InCu7O4 [#12]; PBE+D4; electron effective mass m*: 0.21 m₀
KLaTi2O6 [#123], shear strain of +3.6% between the [100] and [001] directions; TPSS; electron effective mass m*: 0.62 m₀
Au3TaS2Te2 [#35], biaxially strained by -2.4% in the (010) plane; r2SCAN; electron effective mass m*: 0.26 m₀
ZnTe [P6222]; PBEsol; electron effective mass m*: 0.05 m₀ [lab value: ZnTe (phase not stated): electron mass = 0.122 m_e (3.5 K, cyclotron resonance)]
Al2B2N3As [#25], P = 4 GPa; rVV10; electron effective mass m*: 0.25 m₀
HfSi3C4 [#156]; PBEsol (remark: doubtful); electron effective mass m*: 0.77 m₀
Ge2Si [#74], shear strain of +1.5% between the [001] and [100] directions; PBEsol; electron effective mass m*: 0.19 m₀
ScTlS2 [#194]; PBEsol (remark: doubtful); electron effective mass m*: 0.95 m₀
ordered Sn0.375Si0.625 [#215], P = 2 GPa; LAK; electron effective mass m*: 0.19 m₀
BNT (NaBiTi2O6) [#123]; vdW-DF-C09; electron effective mass m*: 0.66 m₀
SnGeSi2O8 [#44], P = 5 GPa; PBEsol; electron effective mass m*: 0.32 m₀
InAlO3 [#161], under uniaxial strain of +1.5% in the [1-100] direction; LDA; electron effective mass m*: 0.29 m₀
MgZnSi2O6 [C2/c], +1.5% shear strain between [100] and [010]; PBE; electron effective mass m*: 0.47 m₀
ordered Zr0.5Ti0.5O2 [#51], under uniaxial strain of +1.5% in the [010] direction; PBEsol; electron effective mass m*: 0.70 m₀
ordered SnS1.75Se0.25 [#8]; PBE+D3(BJ) (remark: doubtful); electron effective mass m*: 0.38 m₀
aluminium antimonate (AlSbO4) [#154]; mBJ; electron effective mass m*: 0.69 m₀